First-principles data

ordered Hf0.75Zr0.25AuAl (Imm2) by GGA-PBEsol (remark: doubtful: it relaxed to a cell whose proportions differ from the given one's by over 8%) => N(E) within ~0.4 eV of EF 0.544 states/eV per atom, Hill shear modulus 68.36 GPa, Young's modulus (Voigt–Reuss–Hill average) 176.8 GPa, maximum zone-centre vibrational frequency of the computational cell 348.8 cm-1, ZrAuAl–HfAuAl mixing energy (P-6m2 endmembers as reference) -0.918 meV atom⁻¹, Poisson's ratio from the Hill-averaged bulk and shear moduli 0.293
Ti6TaAlC4 (P-6m2) by SOGGA => N(E) within ~0.4 eV of EF 0.462 states/eV per atom
rock-salt ScP by r2SCAN+rVV10 => N(E) within ~0.4 eV of EF 0.107 states/eV per atom
GaAlRh3Fe (I4/mmm) by GGA-PBEsol => N(E) within ~0.4 eV of EF 0.548 states/eV per atom, spin polarization around the Fermi energy -52.26 %, Hill shear modulus 90.45 GPa, Young's modulus (Voigt–Reuss–Hill average) 238.3 GPa, maximum zone-centre vibrational frequency of the computational cell 335.3 cm-1, largest single-site spin moment (m_max) 3.192 Bohr magnetons
Cu4In (I4/m) by GGA-PBEsol => N(E) within ~0.4 eV of EF 0.299 states/eV per atom, maximum zone-centre vibrational frequency of the computational cell 205.3 cm-1
ScMgB4 (Pmmm), 1:1 superlattice by LDA (VWN) => N(E) within ~0.4 eV of EF 0.207 states/eV per atom
In4P3Te (Pm-3m) by TM => N(E) within ~0.4 eV of EF 0.338 states/eV per atom
TiNbTa2S8 (Pmm2) by r2SCAN+rVV10 => N(E) within ~0.4 eV of EF 0.350 states/eV per atom, spin polarization around the Fermi energy -2.82 %, largest single-site spin moment (m_max) 0.544 Bohr magnetons
W7Cr2V3 (Immm), +2.4% equibiaxial strain in (100) by r²SCAN => N(E) within ~0.4 eV of EF 0.519 states/eV per atom, total energy per atom referenced to zero strain 21.63 meV atom⁻¹, direction-averaged in-plane stress σip (positive for tension) 9.426 GPa
MnTi7Ge4 (C2/m), +1.6% biaxial strain parallel to (001), zero out-of-plane strain by GGA-PBEsol => N(E) within ~0.4 eV of EF 0.755 states/eV per atom, total energy per atom referenced to zero strain 9.042 meV atom⁻¹, direction-averaged in-plane stress σip (positive for tension) 5.687 GPa
Ni6Ga4AlIn (I4/mmm) by r²SCAN => N(E) within ~0.4 eV of EF 0.421 states/eV per atom, maximum zone-centre vibrational frequency of the computational cell 272.4 cm-1, Ni3Ga2Al–Ni3Ga2In mixing energy (P4/mmm endmembers as reference) 25.18 meV atom⁻¹
AlCr2C (C2/m) by rev-vdW-DF2 => N(E) within ~0.4 eV of EF 0.884 states/eV per atom, spin polarization around the Fermi energy -14.46 %, largest single-site spin moment (m_max) 0.651 Bohr magnetons
Cr5TiSe6 (P-31m) by PBEsol+SOC (remark: doubtful) => N(E) within ~0.4 eV of EF 0.705 states/eV per atom, largest single-site spin moment (m_max) 3.240 Bohr magnetons, highest atom-resolved orbital moment mL in absolute value 0.017 Bohr magnetons
V10CuAg (C2/m) by rMS-RPBEl => N(E) within ~0.4 eV of EF 1.071 states/eV per atom
beta-MgAgSb by WC => N(E) within ~0.4 eV of EF 0.350 states/eV per atom
GaMoNbTi (Cmm2) by r2SCAN+SOC => N(E) within ~0.4 eV of EF 0.479 states/eV per atom
Zn2CuAg (Pmmn), in the unit cell of PdCuZn2 by GGA-PBEsol => N(E) within ~0.4 eV of EF 0.264 states/eV per atom
V3TaHf2C4 (C2) by GGA-PBEsol (remark: doubtful: it relaxed to a cell whose proportions differ from the given one's by over 8%) => N(E) within ~0.4 eV of EF 0.370 states/eV per atom, Hill shear modulus 147.6 GPa, Young's modulus (Voigt–Reuss–Hill average) 361.1 GPa, maximum zone-centre vibrational frequency of the computational cell 779.2 cm-1, HfV2C2–HfTa2C2 mixing energy (Immm endmembers as reference) 20.81 meV atom⁻¹, Poisson's ratio from the Hill-averaged bulk and shear moduli 0.223
Ta4CO3 (Pm-3m) by TPSS => N(E) within ~0.4 eV of EF 0.557 states/eV per atom
LuScZnIn (I4/mmm) by r2SCAN+D3(BJ)-ATM => N(E) within ~0.4 eV of EF 0.580 states/eV per atom, Sc2ZnIn–Lu2ZnIn mixing energy (P4/mmm endmembers as reference) 6.202 meV atom⁻¹
ordered Ta0.5Nb0.5Pt5 (C2/m) by HSE => N(E) within ~0.4 eV of EF 0.566 states/eV per atom
Bi2Pd8PtNi (C2/m), pressure: 6 GPa by HSE => N(E) within ~0.4 eV of EF 0.488 states/eV per atom
ZnNiFe2C (P4/mmm) by GGA-PBEsol => N(E) within ~0.4 eV of EF 0.820 states/eV per atom, spin polarization around the Fermi energy -41.84 %, maximum zone-centre vibrational frequency of the computational cell 808.8 cm-1, largest single-site spin moment (m_max) 1.269 Bohr magnetons, Fe3ZnC–Ni3ZnC mixing energy (Pm-3m endmembers as reference) 14.92 meV atom⁻¹
Ga2HfIn3Pd6 (Cmmm) by GGA-PBEsol => N(E) within ~0.4 eV of EF 0.342 states/eV per atom, Hill shear modulus 34.44 GPa, Young's modulus (Voigt–Reuss–Hill average) 95.81 GPa, maximum zone-centre vibrational frequency of the computational cell 195.3 cm-1, Pd2InHf–Pd2InGa mixing energy (P4/mmm endmembers as reference) -19.73 meV atom⁻¹, Poisson's ratio from the Hill-averaged bulk and shear moduli 0.391